First-principles data

LAK on r²SCAN geometries predicts that an O atom (neighbours In at 2.05 Å (which has 3 O), In at 2.05 Å (5 O), In at 2.14 Å (5 O); 2.2 Å from the defect) at an O vacancy (charge +1; the missing O was bonded to 3 In and 1 Zn; nearest metals In at 1.6 Å, In at 2.0 Å, In at 2.8 Å, Zn at 2.8 Å and Zn at 3.3 Å) in low-density a-InGaZnO4 (ρ = 5.24 g/cm³) (remark: not checked against measurements; a learned potential made the glass; this form is never the stable one in HSE06) has an oxygen-17 isotropic hyperfine coupling (HFC) of -31.0 MHz, a smallest-magnitude principal value of the ¹⁷O hyperfine tensor of -19.9 MHz, an intermediate-magnitude principal value of the ¹⁷O hyperfine tensor of -20.2 MHz and a ¹⁷O HFC tensor principal value of greatest magnitude of -52.9 MHz.